Simulation summary

a-GaZnO (Ga:Zn = 1:5), Zn atom (bonded to 4 O; 2.81 Å from the defect) at an O vacancy (charge +2; the missing O was bonded to 1 Ga and 2 Zn; nearest metals Zn at 2.0 Å, Zn at 2.7 Å, Ga at 2.7 Å, Zn at 2.8 Å and Zn at 3.0 Å) by LAK on r2SCAN geometries (remark: such values missed their lab check; a learned potential made the glass; includes a lasting rearrangement of the glass) -> zinc-67 quadrupolar coupling C_Q -23.0 MHz
pristine Co(0001), surface Co atom (bonded to 9 Co, and to B and Cl of the adsorbate; 0.1 Å above the adsorbate-free surface's top heavy atom; one of 3 alike) beside the adsorbed product of the step BCl3 → BCl2* + Cl*, areal coverage of 1.19 per square nanometer by r2SCAN on r2SCAN+rVV10 geometries (remark: the product may have lower forms) -> Co Bader charge (ground state) 0.07 e, final-state Bader charge of Co, including the core-hole charge -0.03 e, Co local magnetic moment (spin part, ground state) 1.66 Bohr magnetons, local spin moment ms(Co) with the core hole present 0.39 Bohr magnetons, full span of initial-state Co 2p3/2 XPS shifts within the set of like atoms (highest − lowest) 0.19 eV
reaction Ni(iPr-dad)2* → Ni(CH3CH(CH3)NCHCHNC(CH3)CH3)(iPr-dad)* + H* on Ni/Si-terminated NiSi(111) precovered with 3.9 I per nm², 1.54 nm² cell, iPr-dad: 1,4-diisopropyl-1,4-diazabutadiene by harmonic transition-state theory on r2SCAN+rVV10//rev-vdW-DF2 (remark: the same calculation in rev-vdW-DF2 missed its lab check on clean surfaces' barriers; any barrier to entering the layer is left out; may be too fast, as any rise to the separated fragments isn't counted) -> log10 of the reactive sticking coefficient at 300 °C, neglecting site blocking by the layer -0.1
aqueous acid attack by H3O⁺ on cluster-modeled SiO2 (Si(OH)F2-OSiH3) with hydrolytic Si-O bond rupture, no added explicit water, 1 mol L⁻¹ etchant, associative reaction path by ωB97M-V/SMD//B3LYP-D4 (remark: this method missed its lab check; with so few waters the separated reactants lie too high, so the etchant seems too reactive) -> electronic energy of the pre-reaction complex with respect to the separated reactants -28.4 kJ/mol, electronic energy of TS1 (Si–O bond formation and H transfer) relative to the separated reactants 51.3 kJ/mol, electronic energy of INT (adduct) relative to infinitely separated reactants 13.1 kJ/mol, electronic energy of TS2 (Si-O bond cleavage and H transfer) relative to the separated reactants 51.8 kJ/mol, product complex (PC) electronic energy relative to infinitely separated reactants 13.1 kJ/mol
TaSi2 (space group P6222, No. 180), off-center substitutional B at the Ta site by RPBE (remark: not checked against measurements; only metastable, as the same atoms are lower as a pair) -> ΔEf relative to the most stable B site (Si-rich limit set by E_f = 0 for a native defect) 0.75 eV
O vacancy with added H and F near the interface of SiO2 on Si(001) (model 2), located in Si, interface 1 at a distance of 0.8 Å by DFT-r2SCAN (remark: one site in one model; shallow levels aren't counted) -> equilibrium charge state for any Fermi level position in the Si gap 0.00 e
aqueous cleavage of the Ge-Ge bond of GeH3-GeH3 (a cluster model of germanium) by acid hydrolysis with H3O⁺, microsolvated by 3 additional H2O, c(etchant) = 1 mol/L, direct path without an adduct by r2SCAN-D4/SMD//B3LYP-D4 (remark: this method missed its lab check; the change with temperature is unreliable; ωB97M-V's barriers for Ge and SiGe are far above those from measured etch rates) -> log10 of the Eyring rate constant per bond (s⁻¹) at 80 °C and 1 M etchant -15.0, log10 of the Eyring rate constant per bond (s⁻¹) at 160 °C and 1 M etchant -11.3
a-Al3O3N, reaction Al-O + NH3 → Al-NH2 + H-O of one molecule with one Al-O bond, at one 1.77 Å bond picked as typical, with the attacked Al bonded to 3 O and 1 N, and the leaving O to 3 Al at angles of 112° and 114° to the bond, at the transition state by r2SCAN+rVV10 (remark: a learned potential made the glass; other bonds change too; the attacked bond doesn't fully break; a higher saddle may lie on the way) -> imaginary frequency ωi of the unstable mode in an otherwise rigid glass 701 cm^-1, distance between the attacked Al and the leaving O 1.89 Å, interatomic distance from the attacked Al center to the N of the reacting molecule 1.98 Å, d(N_molecule–H_transferred) 2.79 Å, distance d(O–H) between the leaving and transferred atoms 0.97 Å